Crystal, Case, Theory, Remark, Result
amorphous SiO2 with 2.1 OSiMe3 and 2.1 OH per nm², "etch step (*O)3Si(OSi(CH3)3) + HF(g) → (*O)3SiF + Si(CH3)3(OH)(g) (HF replacing OSi(CH3)3), at the Si that starts bonded to O at 1.59, O at 1.61, O at 1.65 and O at 1.65 Å, whose 1.59 Å bond breaks, 1.45 nm² cell", HSE06-D3(BJ)//r2SCAN+rVV10 with a CCSD(T) cluster correction, r2SCAN+rVV10 missed its lab check on barriers; one patch of a glass that a learned potential made; one site of one small amorphous model, activation barrier (from the adsorbed state) 1.29 eV; transition-state energy (relative to the separated reactants) 0.90 eV; reverse barrier (from the adsorbed products) 1.25 eV
otherwise uncovered silicon (001) surface with 2×1 periodicity, "reaction PCl2* → PCl* + Cl* (decomposition of an adsorbed fragment; the group's Cl moves to a surface Si atom that is two bonds from its site, and its P atom bonds to a surface Si atom that is two bonds from its site) at the two atoms of one dimer (Si-PCl2 and Si-Cl), 2.36 nm² surface cell", HSE06-D3(BJ)//r2SCAN+rVV10, r2SCAN+rVV10 missed its lab check on barriers; a bare dimer is flat rather than buckled in some state, activation barrier 0.42 eV; reverse barrier 1.32 eV